First-principles data

With r2SCAN meta-GGA, we obtain for an O atom (bonded to 2 In and 1 Ga; 2.91 Å from the defect) at an O vacancy (charge 0; the missing O was bonded to 3 Ga; nearest metals Ga at 1.5 Å, In at 2.2 Å, Ga at 2.8 Å, Ga at 2.9 Å and Ga at 3.4 Å) in amorphous In-Ga oxide (In:Ga = 1:2) (remark: not checked against measurements; a learned potential made the glass; with the core hole its sign may differ) a ΔE_B(O 1s, initial state) with respect to the pristine-film O average of -0.30 eV and an O 1s binding energy shift without final-state effects, relative to the same atom in the absence of the defect of -0.12 eV.
Calculations on an O atom (bonded to 3 In; 2.75 Å from the defect) at an O vacancy (charge 0; the missing O was bonded to 3 In; nearest metals In at 1.6 Å, In at 2.2 Å, In at 2.6 Å, In at 2.8 Å and Ga at 3.0 Å) in amorphous In-Ga-O with In:Ga = 3:1 with r2SCAN meta-GGA (remark: not checked against measurements; a learned potential made the glass; with the core hole its sign may differ) yield a ΔE_B(O 1s, initial state) with respect to the pristine-film O average of -0.02 eV and an O 1s binding energy shift without final-state effects, relative to the same atom in the absence of the defect of 0.27 eV.
With r2SCAN meta-GGA, we obtain for an O atom (bonded to 4 In; 3.77 Å from the defect) at interstitial H (charge +1; as a hydroxyl; nearest metals Ga at 2.4 Å, Zn at 2.4 Å, Zn at 2.7 Å, In at 3.0 Å and In at 3.2 Å) in amorphous 3:1:1 indium-gallium-zinc oxide (remark: not checked against measurements; a learned potential made the glass; without the cell's charged background, about 0.2 eV higher per unit of positive charge; with the core hole its sign may differ) a ΔE_B(O 1s, initial state) with respect to the pristine-film O average of 0.83 eV and an O 1s binding energy shift without final-state effects, relative to the same atom in the absence of the defect of 0.13 eV.
With r2SCAN meta-GGA, we obtain for an O atom (of a hydroxyl; neighbours Zn at 1.94 Å (which has 4 O), Zn at 2.03 Å (4 O), Zn at 2.26 Å (4 O); H at 0.983 Å; 0.98 Å from the defect) at interstitial H (charge +1; as a hydroxyl; nearest metals Zn at 2.2 Å, Zn at 2.4 Å, Zn at 2.4 Å, Zn at 2.7 Å and In at 2.7 Å) in amorphous In-Zn-O with In:Zn = 1:5 (remark: not checked against measurements; a learned potential made the glass; includes a lasting rearrangement of the glass; without the cell's charged background, about 0.2 eV higher per unit of positive charge; with the core hole its sign may differ) a ΔE_B(O 1s, initial state) with respect to the pristine-film O average of 0.80 eV and an O 1s binding energy shift without final-state effects, relative to the same atom in the absence of the defect of 1.02 eV.
With r2SCAN meta-GGA, we obtain for an O atom (bonded to 4 In; 3.54 Å from the defect) at interstitial H (charge +1; as a hydroxyl; nearest metals Ga at 2.4 Å, In at 2.6 Å, In at 2.6 Å, In at 2.7 Å and In at 2.9 Å) in amorphous In-Ga-O with In:Ga = 1:1 (remark: not checked against measurements; a learned potential made the glass; without the cell's charged background, about 0.2 eV higher per unit of positive charge; with the core hole its sign may differ) a ΔE_B(O 1s, initial state) with respect to the pristine-film O average of 0.32 eV and an O 1s binding energy shift without final-state effects, relative to the same atom in the absence of the defect of 0.15 eV.
With r2SCAN meta-GGA, we obtain for an O atom (bonded to 3 In and 1 Zn; 3.26 Å from the defect) at an O vacancy holding one H (charge +1; as H on metal; the missing O was bonded to 1 Ga and 3 Zn; nearest metals Zn at 2.0 Å, Zn at 2.2 Å, Ga at 2.3 Å, Zn at 2.7 Å and Zn at 3.3 Å) in amorphous 2:1:2 indium-gallium-zinc oxide (remark: not checked against measurements; a learned potential made the glass; without the cell's charged background, about 0.2 eV higher per unit of positive charge; with the core hole its sign may differ) a ΔE_B(O 1s, initial state) with respect to the pristine-film O average of 0.63 eV and an O 1s binding energy shift without final-state effects, relative to the same atom in the absence of the defect of 0.16 eV.
With r2SCAN meta-GGA, we obtain for an O atom (bonded to 1 In and 3 Zn; 2.68 Å from the defect) at an O vacancy with one H 3.6 Å away (charge -1; as H on metal; the missing O was bonded to 2 In and 2 Zn; the metals nearest to the vacant site are In at 1.8 Å, In at 2.1 Å, Zn at 2.3 Å, Zn at 2.4 Å and In at 3.5 Å) in amorphous 1:1:4 indium-gallium-zinc oxide (remark: not checked against measurements; a learned potential made the glass; it may ionize in a larger cell; metals trap two of the electrons, and in HSE06 such forms are almost never as stable as charge +1; without the cell's charged background, about 0.2 eV higher per unit of positive charge; with the core hole its sign may differ) a ΔE_B(O 1s, initial state) with respect to the pristine-film O average of -0.26 eV and an O 1s binding energy shift without final-state effects, relative to the same atom in the absence of the defect of 0.06 eV.
Calculations on an O atom (bonded to 1 In, 1 Ga and 2 Zn; 2.88 Å from the defect) at an O vacancy holding one H (charge -1; as H on metal; the missing O was bonded to 2 In and 1 Ga; nearest metals In at 1.9 Å, Ga at 1.9 Å, In at 2.4 Å, Zn at 2.6 Å and Zn at 3.3 Å) in amorphous 2:1:3 indium-gallium-zinc oxide with r2SCAN meta-GGA (remark: not checked against measurements; a learned potential made the glass; it may ionize in a larger cell; metals trap two of the electrons, and in HSE06 such forms are almost never as stable as charge +1; without the cell's charged background, about 0.2 eV higher per unit of positive charge; with the core hole its sign may differ) yield a ΔE_B(O 1s, initial state) with respect to the pristine-film O average of -0.40 eV and an O 1s binding energy shift without final-state effects, relative to the same atom in the absence of the defect of 0.20 eV.
Calculations on an O atom (bonded to 2 In, 1 Ga and 1 Zn; 3.01 Å from the defect) at an O vacancy (charge 0; the missing O was bonded to 2 In and 2 Ga; nearest metals Ga at 1.6 Å, In at 1.8 Å, In at 2.5 Å, Ga at 2.8 Å and Zn at 2.9 Å) in amorphous 2:3:1 indium-gallium-zinc oxide with r2SCAN meta-GGA (remark: not checked against measurements; a learned potential made the glass; with the core hole its sign may differ) yield a ΔE_B(O 1s, initial state) with respect to the pristine-film O average of 0.00 eV and an O 1s binding energy shift without final-state effects, relative to the same atom in the absence of the defect of 0.09 eV.
Calculations on an O atom (bonded to 1 In, 1 Ga and 1 Zn; 2.22 Å from the defect) at interstitial H (charge -1; as a hydroxyl; nearest metals Ga at 2.4 Å, Ga at 2.7 Å, Ga at 2.7 Å, Zn at 2.7 Å and Zn at 2.7 Å) in amorphous 1:3:2 indium-gallium-zinc oxide with r2SCAN meta-GGA (remark: not checked against measurements; a learned potential made the glass; metals trap two of the electrons, and in HSE06 such forms are almost never as stable as charge +1; includes a lasting rearrangement of the glass; without the cell's charged background, about 0.2 eV higher per unit of positive charge; with the core hole its sign may differ) yield a ΔE_B(O 1s, initial state) with respect to the pristine-film O average of -0.33 eV and an O 1s binding energy shift without final-state effects, relative to the same atom in the absence of the defect of 0.23 eV.
Calculations on an O atom (bonded to 2 Ga and 1 Zn; to 2 Ga without the defect; 3.27 Å from the defect) at interstitial H (charge +1; as a hydroxyl; nearest metals Ga at 2.3 Å, Ga at 2.4 Å, Ga at 2.6 Å, Ga at 3.3 Å and Ga at 3.3 Å) in amorphous Ga-Zn-O with Ga:Zn = 2:1 with r2SCAN meta-GGA (remark: not checked against measurements; a learned potential made the glass; without the cell's charged background, about 0.2 eV higher per unit of positive charge; with the core hole its sign may differ) yield a ΔE_B(O 1s, initial state) with respect to the pristine-film O average of -0.47 eV and an O 1s binding energy shift without final-state effects, relative to the same atom in the absence of the defect of 0.28 eV.
Calculations on an O atom (neighbours Zn at 1.97 Å (which has 4 O), In at 2.23 Å (5 O), In at 2.27 Å (5 O), In at 2.33 Å (6 O); 2.8 Å from the defect) at interstitial H (charge -1; as H on metal; nearest metals In at 1.7 Å, In at 1.8 Å, In at 2.7 Å, Zn at 3.4 Å and Zn at 3.6 Å) in amorphous In-Zn-O with In:Zn = 5:1 with r2SCAN meta-GGA (remark: not checked against measurements; a learned potential made the glass; usually not the lowest form at this charge; without the cell's charged background, about 0.2 eV higher per unit of positive charge; with the core hole its sign may differ) yield a ΔE_B(O 1s, initial state) with respect to the pristine-film O average of -0.28 eV and an O 1s binding energy shift without final-state effects, relative to the same atom in the absence of the defect of -0.72 eV.
With r2SCAN meta-GGA, we obtain for an O atom (bonded to 1 In, 1 Ga and 1 Zn; 2.92 Å from the defect) at interstitial H (charge +1; as a hydroxyl; nearest metals In at 2.6 Å, In at 2.7 Å, In at 2.7 Å, Ga at 2.8 Å and In at 3.0 Å) in amorphous 3:2:1 indium-gallium-zinc oxide (remark: not checked against measurements; a learned potential made the glass; without the cell's charged background, about 0.2 eV higher per unit of positive charge; with the core hole its sign may differ) a ΔE_B(O 1s, initial state) with respect to the pristine-film O average of -0.41 eV and an O 1s binding energy shift without final-state effects, relative to the same atom in the absence of the defect of 0.14 eV.
Calculations on an O atom (bonded to 1 Ga and 2 Zn; 2.64 Å from the defect) at an O vacancy with one H 2.2 Å away (charge -1; as H on metal; the missing O was bonded to 2 In and 1 Ga; the metals nearest to the vacant site are In at 1.4 Å, In at 1.9 Å, Ga at 2.9 Å, Zn at 3.0 Å and Ga at 3.1 Å) in amorphous InGaZnO4 of low density (5.53 g/cm³) with r2SCAN meta-GGA (remark: not checked against measurements; a learned potential made the glass; it may ionize in a larger cell; metals trap two of the electrons, and in HSE06 such forms are almost never as stable as charge +1; without the cell's charged background, about 0.2 eV higher per unit of positive charge; with the core hole its sign may differ) yield a ΔE_B(O 1s, initial state) with respect to the pristine-film O average of -0.43 eV and an O 1s binding energy shift without final-state effects, relative to the same atom in the absence of the defect of -0.37 eV.
Calculations on an O atom (bonded to 3 In; to 4 In without the defect; 2.75 Å from the defect) at an O vacancy with one H 2.7 Å away (charge -1; as H on metal; the missing O was bonded to 1 In, 1 Ga and 1 Zn; the metals nearest to the vacant site are Ga at 1.6 Å, Zn at 1.7 Å, In at 2.3 Å, Zn at 3.2 Å and Zn at 3.7 Å) in amorphous 5:1:6 indium-gallium-zinc oxide with r2SCAN meta-GGA (remark: not checked against measurements; a learned potential made the glass; it may ionize in a larger cell; metals trap two of the electrons, and in HSE06 such forms are almost never as stable as charge +1; without the cell's charged background, about 0.2 eV higher per unit of positive charge; with the core hole its sign may differ) yield a ΔE_B(O 1s, initial state) with respect to the pristine-film O average of -0.25 eV and an O 1s binding energy shift without final-state effects, relative to the same atom in the absence of the defect of -0.24 eV.
With r2SCAN meta-GGA, we obtain for an O atom (bonded to 4 Zn; 2.94 Å from the defect) at interstitial H (charge -1; as a hydroxyl; nearest metals Zn at 2.3 Å, Zn at 2.3 Å, Ga at 2.4 Å, Zn at 2.4 Å and Zn at 2.6 Å) in amorphous Ga-Zn-O with Ga:Zn = 1:5 (remark: not checked against measurements; a learned potential made the glass; it may ionize in a larger cell; metals trap two of the electrons, and in HSE06 such forms are almost never as stable as charge +1; without the cell's charged background, about 0.2 eV higher per unit of positive charge; with the core hole its sign may differ) a ΔE_B(O 1s, initial state) with respect to the pristine-film O average of 0.32 eV and an O 1s binding energy shift without final-state effects, relative to the same atom in the absence of the defect of -0.22 eV.
Calculations on an O atom (bonded to 4 In; 3.68 Å from the defect) at interstitial H (charge -1; as a hydroxyl; nearest metals In at 2.6 Å, In at 2.7 Å, In at 2.7 Å, In at 2.7 Å and In at 2.9 Å) in amorphous-phase In2O3 with r2SCAN meta-GGA (remark: not checked against measurements; a learned potential made the glass; it may ionize in a larger cell; metals trap two of the electrons, and in HSE06 such forms are almost never as stable as charge +1; without the cell's charged background, about 0.2 eV higher per unit of positive charge; with the core hole its sign may differ) yield a ΔE_B(O 1s, initial state) with respect to the pristine-film O average of 0.03 eV and an O 1s binding energy shift without final-state effects, relative to the same atom in the absence of the defect of -0.24 eV.
With r2SCAN meta-GGA, we obtain for an O atom (bonded to 3 In; to 4 In without the defect; 2.93 Å from the defect) at an O vacancy with one H 3.2 Å away (charge -1; as H on metal; the missing O was bonded to 2 In, 1 Ga and 1 Zn; the metals nearest to the vacant site are Ga at 1.5 Å, In at 1.9 Å, In at 2.1 Å, Ga at 3.7 Å and In at 3.8 Å) in amorphous In-Ga-Zn oxide (In:Ga:Zn = 4:1:1) (remark: not checked against measurements; a learned potential made the glass; it may ionize in a larger cell; metals trap two of the electrons, and in HSE06 such forms are almost never as stable as charge +1; includes a lasting rearrangement of the glass; without the cell's charged background, about 0.2 eV higher per unit of positive charge; with the core hole its sign may differ) a ΔE_B(O 1s, initial state) with respect to the pristine-film O average of 0.35 eV and an O 1s binding energy shift without final-state effects, relative to the same atom in the absence of the defect of -0.02 eV.
With r2SCAN meta-GGA, we obtain for an O atom (bonded to 3 Ga and 1 Zn; 3.48 Å from the defect) at an O vacancy with one H 2.0 Å away (charge -1; as H on metal; the missing O was bonded to 1 In and 2 Ga; the metals nearest to the vacant site are Ga at 1.5 Å, In at 1.6 Å, Ga at 2.3 Å, Ga at 3.3 Å and Zn at 3.6 Å) in amorphous 1:4:1 indium-gallium-zinc oxide (remark: not checked against measurements; a learned potential made the glass; metals trap two of the electrons, and in HSE06 such forms are almost never as stable as charge +1; without the cell's charged background, about 0.2 eV higher per unit of positive charge; with the core hole its sign may differ) a ΔE_B(O 1s, initial state) with respect to the pristine-film O average of 1.20 eV and an O 1s binding energy shift without final-state effects, relative to the same atom in the absence of the defect of -0.12 eV.
Calculations on an O atom (neighbours Ga at 1.81 Å (which has 4 O), Ga at 1.99 Å (4 O), In at 2.13 Å (4 O); 2.36 Å from the defect) at an O vacancy with one H 2.2 Å away (charge -1; as H on metal; the missing O was bonded to 2 Ga and 1 Zn; the metals nearest to the vacant site are Ga at 1.6 Å, Zn at 1.7 Å, Ga at 2.7 Å, Zn at 3.1 Å and Zn at 3.2 Å) in amorphous 1:1:2 indium-gallium-zinc oxide with r2SCAN meta-GGA (remark: not checked against measurements; a learned potential made the glass; metals trap two of the electrons, and in HSE06 such forms are almost never as stable as charge +1; includes a lasting rearrangement of the glass; without the cell's charged background, about 0.2 eV higher per unit of positive charge; with the core hole its sign may differ) yield a ΔE_B(O 1s, initial state) with respect to the pristine-film O average of -0.18 eV and an O 1s binding energy shift without final-state effects, relative to the same atom in the absence of the defect of -0.97 eV.
Calculations on an O atom (bonded to 3 In and 1 Zn; 3.48 Å from the defect) at interstitial H (charge +1; as a hydroxyl; nearest metals Zn at 2.4 Å, Zn at 2.5 Å, In at 2.6 Å, In at 2.9 Å and Zn at 2.9 Å) in amorphous In-Zn-O with In:Zn = 1:3 with r2SCAN meta-GGA (remark: not checked against measurements; a learned potential made the glass; includes a lasting rearrangement of the glass; without the cell's charged background, about 0.2 eV higher per unit of positive charge; with the core hole its sign may differ) yield a ΔE_B(O 1s, initial state) with respect to the pristine-film O average of 0.06 eV and an O 1s binding energy shift without final-state effects, relative to the same atom in the absence of the defect of 0.00 eV.
Calculations on an O atom (neighbours Ga at 1.85 Å (which has 4 O), Zn at 1.95 Å (5 O), Zn at 2.08 Å (5 O), Zn at 2.43 Å (4 O); 2.82 Å from the defect) at an O vacancy holding two H (charge 0; as two H on metals; the missing O was bonded to 2 In, 1 Ga and 1 Zn; nearest metals In at 2.0 Å, In at 2.2 Å, Ga at 2.3 Å, Zn at 2.8 Å and Ga at 3.3 Å) in amorphous In-Ga-Zn oxide (In:Ga:Zn = 3:1:2) with r2SCAN meta-GGA (remark: not checked against measurements; a learned potential made the glass; includes a lasting rearrangement of the glass; with the core hole its sign may differ) yield a ΔE_B(O 1s, initial state) with respect to the pristine-film O average of 0.17 eV and an O 1s binding energy shift without final-state effects, relative to the same atom in the absence of the defect of 0.46 eV.
Calculations on an O atom (bonded to 1 Ga and 3 Zn; 3.45 Å from the defect) at interstitial H (charge -1; as H on metal; nearest metals Zn at 1.7 Å, Ga at 1.7 Å, Zn at 2.5 Å, Zn at 2.9 Å and Zn at 3.1 Å) in amorphous In-Ga-Zn oxide (In:Ga:Zn = 1:3:6) with r2SCAN meta-GGA (remark: not checked against measurements; a learned potential made the glass; usually not the lowest form at this charge; without the cell's charged background, about 0.2 eV higher per unit of positive charge; with the core hole its sign may differ) yield a ΔE_B(O 1s, initial state) with respect to the pristine-film O average of 0.04 eV and an O 1s binding energy shift without final-state effects, relative to the same atom in the absence of the defect of -0.07 eV.
Calculations on an O atom (bonded to 4 In; 3.65 Å from the defect) at an O vacancy (charge 0; the missing O was bonded to 3 In and 1 Ga; nearest metals In at 2.0 Å, In at 2.1 Å, In at 2.1 Å, Ga at 2.3 Å and Ga at 4.0 Å) in amorphous In-Ga-O with In:Ga = 2:1 with r2SCAN meta-GGA (remark: not checked against measurements; a learned potential made the glass; it may ionize in a larger cell; with the core hole its sign may differ) yield a ΔE_B(O 1s, initial state) with respect to the pristine-film O average of -0.14 eV and an O 1s binding energy shift without final-state effects, relative to the same atom in the absence of the defect of -0.04 eV.